CaTiF5(10-2) (C2/c) by r2SCAN -> surface energy per unit area 0.6 J m-2